Calculated properties

PET-OMat-S (machine-learned potential) gives VNbCN (P-6m2) a compression modulus of 275 GPa.